r2SCAN+rVV10 run on Fr2NiH4 [I4/mmm, #139] finished: effective mass of electrons = 0.48 m0